{"compound": "iridium telluride Ir3Te4", "space_group": "R-3m, No. 166", "method": "PBEsol", "density of states within about 0.2 eV of the Fermi level [states/eV per atom]": 0.841}
{"compound": "Ta4Pt5Pd", "space_group": "P4/mmm", "system": "+4.5% uniaxial strain along [100]", "method": "MS-PBEl", "density of states within about 0.2 eV of the Fermi level [states/eV per atom]": 0.750}
{"compound": "YScCS", "space_group": "P63mc", "method": "OFR2", "density of states within about 0.2 eV of the Fermi level [states/eV per atom]": 0.032}
{"compound": "intermetallic CaCu2Al", "space_group": "R-3m, No. 166", "system": "using the BaCu2Al cell parameters", "method": "WC", "density of states within about 0.2 eV of the Fermi level [states/eV per atom]": 0.476, "mean Fermi velocity [10⁵ m/s]": 7.166}
{"compound": "intermetallic Ti3Co7", "space_group": "C2/m, No. 12", "system": "under an applied pressure of 10 GPa", "method": "HSEsol", "density of states within about 0.2 eV of the Fermi level [states/eV per atom]": 0.377}
{"compound": "intermetallic La2RhPt3Sn4", "space_group": "P-4m2, No. 115", "system": "under an applied pressure of 6 GPa", "method": "LAK", "density of states within about 0.2 eV of the Fermi level [states/eV per atom]": 0.539}
{"compound": "HfZrIr2Co2In2", "space_group": "P-4m2", "method": "MGGAC", "density of states within about 0.2 eV of the Fermi level [states/eV per atom]": 0.306, "spin polarisation near the Fermi level [%]": 86.59, "largest spin moment on one atom [μB]": 1.433}
{"compound": "intermetallic MgPtAu6", "space_group": "I4/mmm, No. 139", "method": "MS0", "density of states within about 0.2 eV of the Fermi level [states/eV per atom]": 0.313}
{"compound": "hafnium titanium palladium germanide HfTiPd2Ge4", "space_group": "P4mm, No. 99", "method": "PBEsol", "density of states within about 0.2 eV of the Fermi level [states/eV per atom]": 0.569, "shear modulus (Hill average) [GPa]": 69.40, "Young's modulus (Hill average) [GPa]": 177.8, "elastic constant C11 [GPa]": 208.2, "elastic constant C12 [GPa]": 118.1, "elastic constant C13 [GPa]": 90.63}
{"compound": "yttrium ruthenium lead germanide Y3RuPb3Ge2", "space_group": "P-62m, No. 189", "method": "r2SCAN", "density of states within about 0.2 eV of the Fermi level [states/eV per atom]": 0.464}
{"compound": "intermetallic NbRu2Ni3Al4", "space_group": "P4mm, No. 99", "method": "WC", "density of states within about 0.2 eV of the Fermi level [states/eV per atom]": 0.573}
{"compound": "intermetallic NbMoCo3Al3", "space_group": "Pmm2, No. 25", "method": "LDA", "density of states within about 0.2 eV of the Fermi level [states/eV per atom]": 1.054, "spin polarisation near the Fermi level [%]": -25.37, "largest spin moment on one atom [μB]": 1.100}
{"compound": "intermetallic Sc4RuCo", "space_group": "I422, No. 97", "system": "under an applied pressure of 6 GPa", "method": "HSE06", "density of states within about 0.2 eV of the Fermi level [states/eV per atom]": 0.653}
{"compound": "calcium iron lead oxide Ca2FePbO6", "space_group": "I4/m, No. 87", "system": "using the Sr2FePbO6 cell parameters", "method": "r²SCAN-L", "density of states within about 0.2 eV of the Fermi level [states/eV per atom]": 0.207, "spin polarisation near the Fermi level [%]": -15.30, "largest spin moment on one atom [μB]": 2.516}
{"compound": "Y3RhAgPdGa3", "space_group": "P-6", "method": "v2-sregTM", "density of states within about 0.2 eV of the Fermi level [states/eV per atom]": 0.806}
{"compound": "Ru4Pd4Ni", "space_group": "I4/mmm", "system": "+1% uniaxial strain along [001]", "method": "PBEsol", "density of states within about 0.2 eV of the Fermi level [states/eV per atom]": 1.435, "energy relative to the unstrained cell [meV/atom]": 1.068, "uniaxial stress, positive in tension [GPa]": 2.624}
{"compound": "Zr3NbIn2C2", "space_group": "P3m1", "method": "N12", "density of states within about 0.2 eV of the Fermi level [states/eV per atom]": 0.353}
{"compound": "intermetallic IrCu2Al4", "space_group": "Cmmm, No. 65", "method": "BEEF-vdW", "density of states within about 0.2 eV of the Fermi level [states/eV per atom]": 0.254, "shear modulus (Hill average) [GPa]": 82.18, "Young's modulus (Hill average) [GPa]": 204.2, "Poisson's ratio (Hill average)": 0.242, "longitudinal speed of sound in a polycrystal [km/s]": 5.936, "transverse speed of sound in a polycrystal [km/s]": 3.462}
{"compound": "S1 Si1 U1", "space_group": "P4/nmm, No. 129", "system": "+0.8% equibiaxial strain in (001)", "method": "PBEsol", "density of states within about 0.2 eV of the Fermi level [states/eV per atom]": 1.549, "spin polarisation near the Fermi level [%]": 66.70, "largest spin moment on one atom [μB]": 1.404, "energy relative to the unstrained cell [meV/atom]": 2.645, "mean in-plane stress, positive in tension [GPa]": 2.726}
{"compound": "LaFeSi3", "space_group": "I4mm", "system": "-3% uniaxial strain along [110]", "method": "PBEsol", "density of states within about 0.2 eV of the Fermi level [states/eV per atom]": 0.444, "energy relative to the unstrained cell [meV/atom]": 9.304, "uniaxial stress, positive in tension [GPa]": -6.115}
{"compound": "Hf3 S1 Se3 Te2", "space_group": "Cm, No. 8", "system": "-2.25% strain along [010], no Poisson relaxation", "method": "MS1", "density of states within about 0.2 eV of the Fermi level [states/eV per atom]": 0.117}
{"compound": "B20 CrGe", "space_group": "P213", "system": "-0.75% uniaxial strain along [111]", "method": "HSE06", "remark": "doubtful: the cell isn't fully relaxed", "density of states within about 0.2 eV of the Fermi level [states/eV per atom]": 0.327, "spin polarisation near the Fermi level [%]": -90.84, "largest spin moment on one atom [μB]": 2.706, "energy relative to the unstrained cell [meV/atom]": 91.26, "uniaxial stress, positive in tension [GPa]": -7.774}
{"compound": "intermetallic SrNiCuAu", "space_group": "Pm, No. 6", "system": "+1% equibiaxial strain in (100)", "method": "HLE17", "density of states within about 0.2 eV of the Fermi level [states/eV per atom]": 0.420}
{"compound": "intermetallic NaBi", "space_group": "P63/mmc, No. 194", "method": "r2SCAN", "remark": "doubtful", "density of states within about 0.2 eV of the Fermi level [states/eV per atom]": 0.457}
{"compound": "LaY2RhPd2Al3", "space_group": "Amm2", "method": "mBEEF", "density of states within about 0.2 eV of the Fermi level [states/eV per atom]": 0.648}
{"compound": "Ba2IrAu", "space_group": "R3m", "system": "+1.2% biaxial strain in the (0001) plane", "method": "mTASK", "remark": "doubtful: the average over energy may be far from the value at the Fermi level itself, and can even change the other way", "density of states within about 0.2 eV of the Fermi level [states/eV per atom]": 0.543}
{"compound": "aluminum gallium telluride AlGaTe2", "space_group": "P4/nmm, No. 129", "system": "-1.5% biaxial strain parallel to (001), zero out-of-plane strain", "method": "v2-sregTM", "remark": "doubtful: the k-mesh, or the interpolation on it, may be too coarse", "density of states within about 0.2 eV of the Fermi level [states/eV per atom]": 0.438}
{"compound": "MAX-phase Mo2GaC", "system": "+4.5% shear deformation between [1-100] and [11-20]", "method": "mBEEF", "density of states within about 0.2 eV of the Fermi level [states/eV per atom]": 0.541}
{"compound": "intermetallic Ir7Pb", "space_group": "Fm-3m, No. 225", "method": "r2SCAN", "remark": "doubtful", "density of states within about 0.2 eV of the Fermi level [states/eV per atom]": 0.733}
{"compound": "carbon diselenide", "space_group": "P-3m1, No. 164", "method": "SOGGA11", "density of states within about 0.2 eV of the Fermi level [states/eV per atom]": 0.574, "mean Fermi velocity [10⁵ m/s]": 6.295}
{"compound": "Ir3AgCu4", "space_group": "Cm", "method": "PBEsol", "density of states within about 0.2 eV of the Fermi level [states/eV per atom]": 1.052}
{"compound": "PtPdGeSi", "space_group": "P4mm", "method": "r²SCAN+SOC", "density of states within about 0.2 eV of the Fermi level [states/eV per atom]": 0.179}